Compound & System & Functional & Remark & Result \\
\hline
a-MgSiO$_{3}$ & one H2 molecule, at one cell's bottleneck, in a ring of 1 Mg, 4 Si and 5 O atoms, centred 1.74 Å from the nearest atom of the undisturbed glass, closest contact H to O 2.10 Å & r2SCAN on r2SCAN+rVV10 geometries & not checked against measurements; a learned potential made the glass & barrier to permeation (highest point of the easiest path through the glass, relative to the free gas) 1.42 eV; barrier to diffusion (highest point of the easiest path through the glass, relative to the lowest site) 1.45 eV \\
H_i in a-Ga-Zn-O (Ga:Zn = 2:1) & 168-atom sample no. 1 & HSE06 & a learned potential made the glass; not checked against measurements; the RPA puts such levels lower in energy & transition level below conduction band (+1/-1, between each charge's most stable site, counting only the hydride at -1) -0.10 eV; transition level below conduction band (+1/-1, between each charge's most stable site) -0.09 eV \\
fcc Rh Σ5 (310)[001] symmetric tilt grain boundary with Cu segregant & substituting for Rh, 4.38 solute atoms per nm² & r2SCAN + Landauer transport & this method missed its lab check on pure metals' clean boundaries; may not be converged & specific resistance added to the clean boundary's 0.066 fΩ m²; specific resistance 0.591 fΩ m²; mean electron reflection probability 58.3 %; Landauer conductance per area 0.9869 ×10¹⁵ S/m² \\
a-InGaZnO (In:Ga:Zn = 4:2:3) & O atom (bonded to 3 In and 1 Zn; 3.98 Å from the defect) at interstitial H (charge -1; as a hydroxyl; nearest metals Zn at 2.6 Å, In at 2.6 Å, In at 2.7 Å, Ga at 2.8 Å and Ga at 3.1 Å) & r2SCAN & such values missed their lab check; a learned potential made the glass; it may ionize in a larger cell; metals trap two of the electrons, and in HSE06 such forms are almost never as stable as charge +1 & quadrupole coupling C_Q of ¹⁷O -1.82 MHz; field-gradient asymmetry η 0.88 \\